DFT results

According to HSE06, a (111)-oriented normal spinel Mg2TiO4 surface [Fd-3m] (top layer a half layer of Mg, then 4 O, from the bulk band edges) has a CBM depth below vacuum of -0.39 eV.
According to r2SCAN+rVV10, a (11-1)-oriented AgBS2 surface [C2/c] (top layer S, then Ag, from the bulk band edges) has a CBM depth below vacuum of 4.62 eV.
According to r2SCAN+rVV10, a (100)-oriented ordered GeTe0.5Se0.5 surface [Pmc2_1] (top layer a half layer of GeTe, then GeSe, from the bulk band edges) has a CBM depth below vacuum of 4.29 eV.
According to r2SCAN, a (10-10)-oriented Er2O2Se surface [P-3m1] (top layer a half layer of Se, then ErO, from the bulk band edges) (remark: 4f levels left out) has a CBM depth below vacuum of 3.30 eV.
According to r2SCAN, a (001)-oriented perovskite GdScO3 surface (top layer 2 O, then O, from the bulk band edges) has a CBM depth below vacuum of 1.39 eV.
According to r2SCAN, a (110)-oriented stannite CuZn2GaS4 surface (top layer CuGaS2, then Zn2S2, from the bulk band edges) has a CBM depth below vacuum of 3.81 eV.
According to HSE06, a (10-10)-oriented La7Mo7O30 surface [R-3] (top layer 2 O (out of 5 O), then 2 O (out of 3 O), La (out of LaO), LaO, Mo, Mo (out of MoO), O, O (out of MoO), O (out of LaO), O, O (out of 3 O), 2 O, 3 O (out of 5 O) and LaMo, from the bulk band edges) has a CBM depth below vacuum of 3.78 eV.
According to r2SCAN+U, a (001)-oriented surface of PbCrO(BO3) [Pnma] (top layer Pb, then B, 2 O and O, from the bulk band edges) has a CBM depth below vacuum of 1.45 eV.